Calculated properties

We ran LC-ωPBE + transition-state theory with a kT/h prefactor on vacant O site near the junction of SiO2 with the (110) surface of Si (2.6 Å into the amorphous SiO2 from interface 1, total charge 0, reaction: Si-Si + a free H atom → Si• + H-Si, or a bridge of H) (remark: one path at one site in one model; not checked against measurements) and found that its log10(k_forward [s⁻¹]), ZPE included, at 125 °C is -12.5, its log10(k_forward [s⁻¹]), ZPE included, at 400 °C is -1.9, its log10 of the ZPE-corrected reverse rate constant in s⁻¹ at 125 °C is -26.1 and its log10 of the ZPE-corrected reverse rate constant in s⁻¹ at 400 °C is -9.9. We ran HSE06 + transition-state theory with a kT/h prefactor on a near-interface Ge dangling bond with two Si and one Ge back-bonds at SiO2 on strain-relaxed Si0.5Ge0.5(001) (0.5 Å into the Si0.5Ge0.5 from interface 2, total charge 0, reaction: Ge-H + HCl → Ge-Cl + H2) (remark: one path at one site in one model; the start differs between HSE06 and r2SCAN; not checked against measurements) and found that its log10(k_forward [s⁻¹]), ZPE included, at 125 °C is -4.3 and its log10(k_forward [s⁻¹]), ZPE included, at 400 °C is 2.9.